Task: estimate the DFT-HSE06 result for Au<sub>2</sub>CaMg<sub>4</sub> (P4<sub>2</sub>/mnm).
Answer: density of states N(E) averaged over approximately E<sub>F</sub> ± 0.4 eV 0.338 states/eV per atom